Simulation summary

[HSE] Zn-kapellasite (H₆Cu₃ZnO₆Cl₂): calculated widest gap near the Fermi level = 3.796 eV, calculated gap between filled and empty levels = 3.796 eV, largest spin moment on one atom = 0.769 μB
[HSE] ScIn2AlN4 (P2/m): calculated widest gap near the Fermi level = 2.076 eV, calculated gap between filled and empty levels = 2.076 eV
[HSE] orthorhombic Ga₃Al₄As₆Sb (Imm2, orthorhombic), neutral vacant gallium site (Va(Ga)) (site 2 of 3), 28-atom host supercell: calculated widest gap near the Fermi level = 0.948 eV, calculated gap between filled and empty levels = 0.000 eV
[HISS] cubic Sc2O3 (Ia-3), Sn substituting for Sc (site 2 of 2), 1 in 16: calculated widest gap near the Fermi level = 4.330 eV, calculated gap between filled and empty levels = 1.449 eV, net spin moment of the cell = 1 μB, largest spin moment on one atom = 0.253 μB [measured: undoped Sc2O3 (Ia-3): band gap = 6.0 eV (approximate)]
[HISS] GdInO3 (P63cm), Cd substituting for In, 1 in 6: calculated widest gap near the Fermi level = 3.017 eV, calculated gap between filled and empty levels = 0.944 eV, net spin moment of the cell = 41 μB, largest spin moment on one atom = 6.937 μB
[r2SCAN+D3(BJ)-ATM] Ga2AlAsSe3 (Cm), Hg substituting for Al, 1 in 6 (remark: doubtful): calculated widest gap near the Fermi level = 0.941 eV
[evGW0@PBEsol] rhombohedral Sb₂Se₂Te (R-3m, rhombohedral), substitutional arsenic on the antimony site (As(Sb)), 1-in-14 replacement: calculated widest gap near the Fermi level = 0.809 eV, calculated gap between filled and empty levels = 0.809 eV
[HSE] stannite Cu2ZnSiTe4 (I-42m), Co substituting for Zn, 1 in 4: calculated widest gap near the Fermi level = 0.854 eV, calculated gap between filled and empty levels = 0.854 eV, net spin moment of the cell = 3 μB, largest spin moment on one atom = 2.480 μB [measured: undoped Cu2ZnSiTe4 (stannite, I-42m): band gap = 1.47 eV (300 K, direct)]